Simulation summary

r²SCAN+SOC gives a neutral vacant zirconium site (Va_Zr) in K2O6TaZr (Fm-3m, no. 225) (40-atom supercell, elemental reference states) (remark: doubtful: it includes the strain energy of another functional's geometry) a formation energy of 19.4 eV.

HSE12 gives FeGaMn6N2 (Fm-3m, no. 225) a largest spin moment on one atom of 3.599 μB.

PET-OMat-S (machine-learned potential) predicts that AuBa2Mg (P4/mmm, no. 123) has a formation energy of -0.4 eV per atom.

PBEsol predicts that substitutional zinc on the thallium site (Zn_Tl) (next to 3 F and 3 O) in F3O3TeTl3 (R3, no. 146) (substitution level 1/9) has a net spin moment of the cell of 1 μB and a largest spin moment on one atom of 0.196 μB.

HISS predicts that Tl substituting for In (site 1 of 2) in HfTiNi2Cu2In2 (P-4m2) (1 in 8) has a density of states within about 0.4 eV of the Fermi level of 0.301 states/eV per atom.

HSE12s predicts that neutral interstitial hydrogen (H_i) in AuSiY (Pnma, no. 62) (supercell of 24 atoms) has a density of states within about 0.4 eV of the Fermi level of 0.289 states/eV per atom.

PBEsol gives AlPd2Sr (R-3m, no. 166) a density of states within about 0.2 eV of the Fermi level of 0.467 states/eV per atom, a mean Fermi velocity of 6.333 10⁵ m/s, a shear modulus (Hill average) of 27.39 GPa, a Young's modulus (Hill average) of 71.68 GPa, an elastic constant C11 of 125.6 GPa and an elastic constant C12 of 54.78 GPa.

r²SCAN+rVV10 gives the (110) surface plane of β-Cl3CrRb (12.0 Å thin film) (remark: not the ground state) a net magnetic moment of 0.8 μB per atom.

r2SCAN gives InSSe2Y4 (I4/mmm, no. 139) an elastic constant C33 of 181.8 GPa, an elastic constant C44 of 30.34 GPa, an energy of mixing from Y4InSe3 and Y4InS3 in the I4/mmm structure of 3.191 meV/atom, a Poisson's ratio (Hill average) of 0.248, a longitudinal speed of sound in a polycrystal of 4.912 km/s and a transverse speed of sound in a polycrystal of 2.842 km/s.

PET-OMat-S (machine-learned potential) predicts that the (110) surface plane of Al5Co4Pt (P4/mmm, no. 123) (4.0 Å thin film) has a surface energy of 2.0 J/m².

PBEsol gives the (010) surface plane of ordered Mg0.25Cd0.25Zn0.5Se (Cm, no. 8) (6.2 Å thin film) a surface energy of 0.4 J/m².

TM predicts that the (110) surface plane of AgAuInY (F-43m, no. 216) (4.9 Å thin film) has a calculated band gap of 0.0 eV.

r2SCAN gives the (10-10) surface plane of MoN2Zr (P31m, no. 157) (15.1 Å thin film) a work function of 3.4 eV.

HSE12s predicts that the (101) surface plane of Fe2Ni2PdPt (P4/mmm, no. 123) (7.7 Å thin film) (remark: doubtful: it includes the strain energy of another functional's geometry) has a surface energy of 1.7 J/m².

AM05 predicts that the (110) surface plane of AuMg4Pd5 (P4/mmm, no. 123) (9.1 Å thin film) (remark: doubtful: it includes the strain energy of another functional's geometry) has a surface energy of 1.3 J/m².

LDA predicts that a slab model of the (010) surface of As2Co2Ni3 (thickness ≈ 11 Å, indices referred to the ordered cell) has a density of states within about 0.2 eV of the Fermi level of 1.101 states/eV per atom, a spin polarisation near the Fermi level of -28.30 % and a largest spin moment on one atom of 1.203 μB.

DD-r²SCANH gives a neutral aluminum self-interstitial (Al_i) in AlLiO6Si2 (C222, no. 21) (supercell of 40 atoms) (remark: doubtful) a calculated widest gap near the Fermi level of 3.775 eV.

PBEsol gives substitutional silicon on the cobalt site (Si_Co) in cubic Laves phase Co2Nb (substitution level 1/16) a substitution energy of -2.0 eV.

PBEsol gives a neutral Ti vacancy (15-fold site) in Ti6Ni7 (R-3m) (52-atom cell) a density of states within about 0.4 eV of the Fermi level of 1.114 states/eV per atom.

LDA gives substitutional tin on the gallium site (Sn_Ga) (site 4 of 7) in ordered Ga0.875Al0.125P0.25Sb0.75 (Cm, no. 8) (substitution level 1/21) (remark: doubtful: it includes the strain energy of another functional's geometry) a substitution energy of 0.8 eV.

PBEsol predicts that a slab model of the (010) surface of barium disilicide (around 8 angstroms thick, outermost barium swapped out for lanthanum) has a mean distance to the nearest neighbour of 2.630 Å, a height between the outermost atoms of 6.487 Å and a distance from a replaced site to the nearest atom of the rest of the film of 2.982 Å.

PBEsol predicts that GaNb6Pt (I4/mmm, no. 139) has an elastic constant C33 of 272.5 GPa, an elastic constant C44 of 48.41 GPa, a Poisson's ratio (Hill average) of 0.391, a longitudinal speed of sound in a polycrystal of 5.013 km/s, a transverse speed of sound in a polycrystal of 2.120 km/s and an elastic Debye temperature of 278.4 K.

r2SCAN gives the (100) surface plane of CuRhSi2Zr (I-4m2, no. 119) (5.6 Å thin film) a surface energy of 2.2 J/m².

PBEsol predicts that PbRh6Sn (Cmmm, no. 65) (remark: doubtful: it relaxed to a cell whose proportions differ from the given one's by over 8%) has a formation energy of -0.1 eV per atom.

AM05 predicts that a slab model of the (100) surface of Al2InZn2 (ca. 10 Å thick, in the ordered crystal's own setting, outermost In sites occupied by Sn) (remark: doubtful) has a density of states within about 0.2 eV of the Fermi level of 0.438 states/eV per atom.

r2SCAN gives the (100) surface plane of MnPd8 (I4/mmm, no. 139) (8.2 Å thin film) (remark: doubtful: it includes the strain energy of another functional's geometry) a surface energy of 1.8 J/m².

r²SCAN+SOC predicts that substitutional aluminum on the molybdenum site (Al_Mo) in C4MoNbSi2 (P3m1, no. 156) (substitution level 1/4) has a density of states within about 0.4 eV of the Fermi level of 0.399 states/eV per atom.

HSE06 gives substitutional phosphorus on the sulfur site (P_S) (next to 4 Cd and 2 Mg) in ordered Mg0.5Cd0.5S (Pmmn, no. 59) (substitution level 1/16) a calculated widest gap near the Fermi level of 1.700 eV and a calculated gap between filled and empty levels of 0.000 eV.

rVV10 predicts that substitutional selenium on the sulfur site (Se_S) (site 2 of 2) in ordered AlSCl0.5Br0.5 (Cm, no. 8) (substitution level 1/12) has a substitution energy of 0.6 eV.

MS-B86bl predicts that the (10-10) surface plane of Al6FeGa2 (P-62m, no. 189) (18.2 Å thin film) has a work function of 4.1 eV.

MN15-L predicts that a neutral vacant titanium site (Va_Ti) (site 1 of 2) in N6NbTi4Zr (P2/m, no. 10) (supercell of 24 atoms) has a density of states within about 0.4 eV of the Fermi level of 0.329 states/eV per atom.

PBEsol predicts that ordered Sr0.2Ca0.8S (C2/m, no. 12) has a volume of 23 Å³ per atom.